Computed values

[r2SCAN+D3(BJ)] Sc6Se5S in C2/m: ΔEf = -2.0 eV/atom
[DFT-HSE06] CoLa4Te2 in I4/mmm (remark: doubtful: it includes the strain energy of another functional's geometry): ΔEf = -0.9 eV/atom
[PET-MAD-S 1.6 (machine-learned potential)] Nb3Ag2 in I4/mmm: ΔEf = 0.1 eV/atom
[SevenNet-0 (machine-learned potential)] Al3Sc2Si2 in C2/m: ΔEf = -0.5 eV/atom